Crystal	Space group	Functional	E_f [eV/atom]	experiment
ErPdIn	P-62m	r2SCAN	-0.91	-
trigonal BaZn2P2	P-3m1	r2SCAN	-0.80	-
Rh6Sn4B	P63/mmc	r2SCAN	-0.50	-
monoclinic Sr8Mn15AgSb16	Cm	r2SCAN+rVV10	-0.65	-
PbBiO2Cl	Cmcm	r2SCAN+rVV10	-1.49	-
orthorhombic KCaCl3 (potassium calcium chloride)	Cmcm	r2SCAN	-2.57	KCaCl3 (orthorhombic, Pnma): formation enthalpy = -1244.3 kJ/mol (298 K)
tetragonal Cu24Ti4Mo3ReSe32	I-42m	r2SCAN	-0.52	-
orthorhombic SrCaGe	Pnma	r2SCAN	-0.73	-
α-tellurium dioxide	P41212	HSE06	-0.93	formation enthalpy = -322.6 kJ/mol (298 K)
rhombohedral InSiSe3	R-3	r2SCAN	-0.62	-
Sr3W2O9	C2/c	r2SCANh	-2.90	-
rhombohedral GaS (gallium(II) sulfide)	R3m	HSE06+D3	-0.77	GaS (P63/mmc): formation enthalpy = -50 kcal/mol (298 K)
orthorhombic BiMg2O2(AsO4)	Cmcm	HSE06	-1.94	-
monoclinic KTlCO3	C2/m	r2SCAN+rVV10	-1.57	-
trigonal AgScSe2	P-3m1	r2SCAN	-1.28	-
GdCdIn2	Cmcm	r2SCAN	-0.44	-